| formula | symmetry | case | theory | remark | formation energy [eV] |
|---|---|---|---|---|---|
| monoclinic ordered LuTa₀.₅Nb₀.₅O₄ | P2 | neutral Cu interstitial (Cuᵢ), 24-atom cell, chemical potentials of the pure elements | GGA-PBE | - | 4.1 |
| orthorhombic ordered Sc₀.₅Al₀.₅N | Pna2₁ | neutral N vacancy (V_N) (site 1 of 2), 32-atom cell, chemical potentials of the pure elements | r2SCAN+rVV10 | doubtful: it includes the strain energy of another functional's geometry | 5.0 |
| rhombohedral BiSbSeTe₂ | R3m | neutral native Te interstitial (Teᵢ), 35-atom cell, chemical potentials of the pure elements | LDA | doubtful: it includes the strain energy of another functional's geometry | 2.5 |
| Mg2ZnO3 | P-3m1 | neutral Zn vacancy, 24-atom cell, from the pure elements | GGA-PBEsol | - | 5.5 |
| SnSi5C4Ge2 | P1 | neutral Ge vacancy (next to 4 Si), 24-atom cell, from the pure elements | PET-OMAD-S (machine-learned potential) | - | 0.5 |
| ZrWC | P3m1 | neutral Zr-on-W antisite, 27-atom cell, from the pure elements | PET-MAD-S 1.6 (machine-learned potential) | - | -0.7 |
| Sn2SSeTe2 | P3m1 | neutral Te vacancy (site 2 of 2), 24-atom cell, from the pure elements | LDA | - | 0.5 |
| trigonal ordered W₀.₅Mo₀.₅SSe | P3m1 | neutral W antisite on the Mo site (W_Mo), 24-atom cell, chemical potentials of the pure elements | PET-OMAD-S+D3(BJ) (machine-learned potential) | - | 0.3 |
| trigonal SnPt₂S₆ | P-3m1 | neutral S vacancy (V_S) (site 3 of 3), 36-atom cell, chemical potentials of the pure elements | r2SCAN+D3(BJ)-ATM | doubtful: it relaxed to a cell whose proportions differ from the given one's by over 8% | 2.3 |
| rhombohedral ordered Sn₀.₅Ge₁.₅SiN₄ | R3m | neutral N vacancy (V_N) (next to 3 Ge and 1 Sn), 28-atom cell, chemical potentials of the pure elements | r²SCAN | - | 2.1 |
| tetragonal ZrTa₇C₈ | I4/mmm | neutral C vacancy (V_C) (site 3 of 4), 32-atom cell, chemical potentials of the pure elements | GGA-PBEsol | - | 0.7 |
| trigonal TaPtSe₄ | P-3m1 | neutral native Ta interstitial (Taᵢ), 24-atom cell, chemical potentials of the pure elements | r2SCAN+rVV10 | doubtful: it includes the strain energy of another functional's geometry | 0.3 |
| WSeTe | - | neutral W antisite on the Te site (W_Te) in a sheet, supercell of 36 atoms at an in-plane biaxial strain of +1.2%, chemical potentials of the pure elements | MACE-MPA-0 (machine-learned potential) | - | 2.8 |
| CuAu-ordered GaAs₀.₅Sb₀.₅ | P-4m2 | neutral As vacancy (V_As), +2.4% biaxial (001) strain, 32-atom supercell, elemental reference states | PET-OMat-S (machine-learned potential) | - | 2.9 |
| MgSnN2 | P3m1 | neutral Mg vacancy, under -2% of biaxial strain in the (0001) plane, 36-atom cell, from the pure elements | GGA-PBE | - | 6.1 |
| byströmite (MgSb₂O₆) | - | neutral Mg vacancy (V_Mg), 36-atom cell, chemical potentials of the pure elements | GGA-PBE | - | 9.6 |
| monoclinic ordered Hg₀.₄Zn₀.₆S₀.₄Te₀.₆ | Cm | neutral S vacancy (V_S) (next to 4 Hg), 30-atom cell, chemical potentials of the pure elements | LDA | doubtful: it includes the strain energy of another functional's geometry | 1.7 |
| Sr2ZrRuO6 | I4/m | neutral Sr vacancy, 30-atom cell, from the pure elements | vdW-DF | doubtful: it includes the strain energy of another functional's geometry | 6.1 |
| gamma-GaSe | R3m | neutral Se antisite on the Ga site (Se_Ga) (site 2 of 2), Se-rich case, periodic cell with 28 atoms | LDA | doubtful: it includes the strain energy of another functional's geometry | 1.6 |
| monoclinic SnPtTe₄ | P2/m | neutral Sn antisite on the Pt site (Sn_Pt), 24-atom cell, chemical potentials of the pure elements | PBE+D3(BJ) | - | 1.0 |
| rhombohedral ordered In₀.₅GaAl₀.₅S₃ | R3 | neutral In antisite on the Ga site (In_Ga) (site 1 of 2), 30-atom cell, chemical potentials of the pure elements | GGA-PBE | doubtful: it includes the strain energy of another functional's geometry | 0.6 |
| SnGeHf2O8 | Cmm2 | neutral Hf vacancy (site 2 of 2), 24-atom cell, from the pure elements | GGA-PBE | doubtful | 16.0 |
| cubic ordered Si₀.₃₇₅Ge₀.₆₂₅ | P-43m | neutral Si antisite on the Ge site (Si_Ge) (next to 4 Ge), Ge-rich case, periodic cell with 32 atoms | GGA-PBEsol | doubtful: it includes the strain energy of another functional's geometry | 0.0 |
| tetragonal GeSi₅ | I-4m2 | neutral Si vacancy (V_Si) (site 1 of 3), Ge-rich case, periodic cell with 30 atoms | GGA-PBEsol | - | 3.6 |